DFT results

AM05 run on Ba2RuFeO6 [Fm-3m, No. 225] finished: magnetic moment per atom = 0.7 μB/atom
DFT-PBEsol run on IrCo2 [P-3m1, No. 164] finished: magnetic moment per atom = 0.0 μB/atom
DFT (LDA) run on TiFe4Ir [F-43m, No. 216], spin-parallel state finished: magnetic moment per atom = 1.1 μB/atom
DFT-r2SCAN run on Ni2AgCu5 [C2/m], +2% biaxial strain in the (010) plane, other dimensions held finished: magnetic moment per atom = 0.1 μB/atom
DFT-PBEsol run on MgMn4Se2Te3 [I-4m2, No. 119] finished: magnetic moment per atom = 2.0 μB/atom
DFT-PBEsol run on Ti6IrCo [I4/mmm, No. 139], [110]–[001] shear strain: +2.25% finished: magnetic moment per atom = 0.1 μB/atom
DFT-PBEsol run on CaMn2Sb2 [P-3m1, No. 164], under biaxial strain of +2% in the (0001) plane (remark: not the ground state) finished: magnetic moment per atom = 1.2 μB/atom
DFT-HSE06 run on BaV3O8 [C2/m, No. 12] finished: magnetic moment per atom = 0.1 μB/atom
DFT-HSE06 run on NiS2O7 [P-1, No. 2] finished: magnetic moment per atom = 0.2 μB/atom
DFT-PBEsol run on CoFe7B4 [Amm2, No. 38] finished: magnetic moment per atom = 1.0 μB/atom
HISS run on PtV2Ge4 [R-3m, No. 166], lattice fixed to that of PtNi2Ge4 finished: magnetic moment per atom = 0.6 μB/atom
DFT-PBEsol run on Ni5Cu7 [P3m1, No. 156], under biaxial strain of -1.2% in the (0001) plane finished: magnetic moment per atom = 0.1 μB/atom
DFT-r2SCAN run on Ta2CrFe [P4/mmm, No. 123] (remark: doubtful: the run may have ended in a false, metastable or unconverged electronic or spin state) finished: magnetic moment per atom = 0.2 μB/atom
vdW-DF-cx run on Fe2MnPd [Fm-3m, No. 225], pressurized to 5 GPa finished: magnetic moment per atom = 1.9 μB/atom
MS-B86bl run on Fe [Fm-3m, No. 225], up-up-down-down spin configuration finished: magnetic moment per atom = 0.0 μB/atom [measured: Fe (phase not stated): saturation moment per atom 2.2 μB (300 K, bulk value)]
DFT-HSE06 run on CrPS4, sheet finished: magnetic moment per atom = 0.5 μB/atom